First-principles data

a 4-atom Mn cluster on bare CoSi2(111), ending in a Si-Co-Si trilayer, lowest heaped or upright form | r2SCAN+rVV10 | min. d(Mn–Mn), intracluster 2.66 Å | closest contact with a surface Co atom 2.40 Å | Bader net charge on the supported cluster (positive = electron-deficient) 1.46 e | cluster-projected net spin moment, Hirshfeld scheme 8.0 Bohr magnetons | E_adh, frozen free-cluster reference (positive = bound) 7.85 eV
Mn_5 cluster on Ru(0001) with a 1/4 ML (2×2) O overlayer in hcp hollow sites, most stable isomer lying flat on the surface | r2SCAN+rVV10 (remark: the slab's magnetism may be an artefact) | min. d(Mn–Mn), intracluster 2.61 Å | closest contact with a surface O atom 1.93 Å | Bader net charge on the supported cluster (positive = electron-deficient) 2.64 e | cluster-projected net spin moment, Hirshfeld scheme 4.1 Bohr magnetons | E_adh, frozen free-cluster reference (positive = bound) 12.50 eV